First-principles data

When the reaction O-H* + HfCl4 → O-HfCl3* + HCl at a full inhibitor layer of trimethoxy(propyl)silane (bound by Si(nPr)(OMe)3 + H* → SiC5H13O2* + CH4O; 2.8 per nm²) on a-SiO2 slab with 4.1 surface OH per nm² (at a gas pressure of 10 Pa, in a 1.45 nm² simulation cell) is calculated with transition-state theory on ωB97M-V//r2SCAN+rVV10 (remark: not checked against measurements; an unconfirmed saddle; one patch of a glass that a learned potential made; the separated products may be too high; the slab has a lower form; with estimated vibrations), the log10 of the net turnover frequency in s⁻¹ at 150 °C, neglecting competing reactions is 0.1, the log10 of the net turnover frequency in s⁻¹ at 250 °C, neglecting competing reactions is -0.2 and the log10 of the net turnover frequency in s⁻¹ at 350 °C, neglecting competing reactions is -0.5.
We ran HSE06 on r2SCAN geometries on SiGe (space group F-43m) doped with 7.3×10²⁰ cm⁻³ N occupying 3.12% of the Ge sublattice (ordered alloy, neutral dopants in a periodic supercell, undoped r2SCAN lattice parameters, 3m site symmetry, without SOC) (remark: not checked against measurements) and found that its doping-induced shift of the lowest level of the split valence band edge (minority spin) is -0.076 eV, its spectral weight of the lowest-lying minority-spin level derived from the valence-band edge is 60 %, its ΔE on doping, 2nd-lowest split VBM level (minority spin) is -0.018 eV and its spectral weight of the second-lowest VBM-derived level (minority spin) is 28 %.